Crystal	System	Functional	Remark	Result
Mo(CH2CHCH2)3 adsorbed on Mo(110) precovered with 9.1 O per nm²	1.75 nm² cell	rev-vdW-DF2	-	net Bader charge of the adsorbate -0.97 e; change in surface work function after adsorption -0.77 eV; highest-frequency harmonic mode of the adsorbate 3059 cm⁻¹
SiH3(NMe2) adsorbed on β-Si3N4(0001) with 6.0 Si-H and 6.0 NH per nm²	adsorbed without dissociation, 0.67/nm²	r2SCAN+rVV10	-	net Bader charge of the adsorbate 0.01 e; adsorbate-induced shift of the vacuum level -0.16 eV
CH on Si-terminated NiSi<sub>2</sub>(111) with 15.6 preadsorbed Si atoms per nm²	lateral cell area: 1.15 nm²	rev-vdW-DF2	the surface itself rearranges; an adsorbed state may be short-lived	net Bader charge of the adsorbate -1.91 e; change in surface work function after adsorption -0.16 eV; highest-frequency harmonic mode of the adsorbate 2934 cm⁻¹
NO coadsorbed with acac on Ir(111) (acac preadsorbed at 3.1 nm⁻²)	1.61 nm² cell, acac: acetylacetonate	rev-vdW-DF2	the layer has a lower arrangement that the search missed; the search may have missed a lower arrangement of the layer	net Bader charge of the adsorbate -0.69 e; change in surface work function after adsorption 0.15 eV; highest-frequency harmonic mode of the adsorbate 1334 cm⁻¹
SiH<sub>3</sub>N(CH<sub>3</sub>)<sub>2</sub>/iPr-amd-covered CoSi<sub>2</sub>(111) (Si-terminated, 1.3 iPr-amd/nm²)	1.49 nm² cell, iPr-amd: N,N'-diisopropylacetamidinate	rev-vdW-DF2	it may split as it lands	net Bader charge of the adsorbate -0.11 e; change in surface work function after adsorption -0.52 eV; highest-frequency harmonic mode of the adsorbate 3029 cm⁻¹
atomic H adsorbed on Rh(211) precovered with 7.5 CH3 per nm²	1.07 nm² cell	rev-vdW-DF2	-	net Bader charge of the adsorbate -0.14 e; change in surface work function after adsorption 0.01 eV; highest-frequency harmonic mode of the adsorbate 1133 cm⁻¹
adsorbed N<sub>2</sub>H<sub>4</sub> on Ru(0001) with preadsorbed Cl at 5.9 atoms/nm²	lateral cell area: 1.02 nm²	rev-vdW-DF2	-	net Bader charge of the adsorbate 0.27 e; change in surface work function after adsorption -0.67 eV; highest-frequency harmonic mode of the adsorbate 3377 cm⁻¹
SiHCl<sub>3</sub> adsorbed on the Si-terminated (111) face of C54-type TiSi<sub>2</sub> after preadsorption of 10.3 Cl atoms per nm²	lateral cell area: 1.36 nm²	rev-vdW-DF2	the surface itself rearranges; the layer rearranges into a lower form than its reference; the layer has a lower arrangement that the search missed; may include a further rebuilding of the surface	net Bader charge of the adsorbate 0.00 e; change in surface work function after adsorption 0.08 eV; highest-frequency harmonic mode of the adsorbate 2217 cm⁻¹